Computed values

Crystal & Symmetry & Method & Remark & Result \\
\hline
Al0.8Si0.2O0.64N0.64/GaN gate stack & - & r2SCAN with hybrid band edges & a learned potential made the glass; this method failed a lab check: barrier for electrons & conduction-band offset ΔE_c (Al0.8Si0.2O0.64N0.64 relative to GaN) 2.13 eV \\
film of β′-NbRu (101) on trigonal SrMg2As2 (0001), fit 2 & - & r2SCAN+rVV10 with HSE06 band edges & this method failed a lab check: a barrier's change between two metals on one substrate & φ_Bn 0.454 eV; φ_Bp 1.40 eV \\
film of cubic ScPt (110) on orthorhombic NdGaO3 (001) & - & r2SCAN+rVV10 & this method failed a lab check: work of separation & work of interfacial separation 2.60 J m-2 \\
film of triclinic CaGe2O5 (010) on tetragonal Ba2ZnN2 (110) & - & r2SCAN+rVV10 with HSE06 band edges & - & VBM of CaGe2O5 relative to Ba2ZnN2 -3.74 eV; CBM of CaGe2O5 relative to Ba2ZnN2 -0.256 eV \\
interface of AlP0.625As0.375 with AlP0.5As0.5 grown on AlP0.625As0.375(110) & - & HSE06 + SOC & - & CBM of AlP0.5As0.5 relative to AlP0.625As0.375 0.0166 eV; VBM of AlP0.625As0.375 relative to AlP0.5As0.5 -0.0789 eV; computed band gap of AlP0.625As0.375 2.08 eV; computed band gap of AlP0.5As0.5 2.02 eV \\
film of rutile IrO2 (110) on orthorhombic LaRh (010) & - & r2SCAN+rVV10 & - & work of interfacial separation 3.34 J m-2; minimum distance across the interface d_min 2.31 Å; work function difference (IrO2 minus LaRh) 3.19 eV \\
Al(111) on MgO(001) (rock salt structure) & - & r2SCAN+rVV10 & this method failed a lab check: a work of adhesion's change between two substrates & work of separation (WoS) 0.560 J m-2; min(W_sep, 2γ_metal) 0.556 J m-2; wetting angle 117 ° \\
film of orthorhombic AgCu2PS4 (010) on rhombohedral GeSb2Te4 (0001) & - & r2SCAN+rVV10 & - & work of interfacial separation 0.276 J m-2; minimum distance across the interface d_min 3.52 Å; dipole-induced potential shift at the interface 0.0531 eV \\
ditungsten trinitride & C2/m, no. 12 & r2SCAN & - & formation enthalpy -0.39 eV atom⁻¹ \\
Pd(111) on HfO2(100) (polar orthorhombic hafnia structure) & - & r2SCAN+rVV10 with HSE06 band edges & - & φ_Bn 2.44 eV \\
Im-3m Mo(110) on P-3m1 PtTe2(0001) & - & r2SCAN+rVV10 & - & work of interfacial separation 2.07 J m-2; minimum distance across the interface d_min 2.66 Å; work function difference (Mo minus PtTe2) 0.205 eV \\
Fm-3m LaTe(100) on P63/mmc MoSe2(0001) & - & r2SCAN+rVV10 with HSE06 band edges & this method failed a lab check: a barrier's change between two metals on one substrate & φ_Bn 0.423 eV; φ_Bp 0.978 eV \\
In (101)/Sr-ended SrZrO3 (101) & - & r2SCAN+rVV10 & this method failed a lab check: a work of adhesion's change between two substrates & work of separation (WoS) 0.770 J m-2; min(W_sep, 2γ_metal) 0.770 J m-2 \\
film of tetragonal Sn (110) on cubic LaZn (110), fit 2 & - & r2SCAN+rVV10 & - & work of interfacial separation 1.86 J m-2; minimum distance across the interface d_min 2.70 Å; work function difference (Sn minus LaZn) 1.45 eV \\
Pnma GeS(001) on R-3m SrZrN2(10-14) & - & r2SCAN+rVV10 & - & work of interfacial separation 0.598 J m-2; minimum distance across the interface d_min 1.87 Å; dipole-induced potential shift at the interface 1.86 eV \\
film of cubic BaF2 (111) on hexagonal WSe2 (0001) & - & r2SCAN+rVV10 with HSE06 band edges & - & VBM of BaF2 relative to WSe2 -3.86 eV; CBM of BaF2 relative to WSe2 3.56 eV \\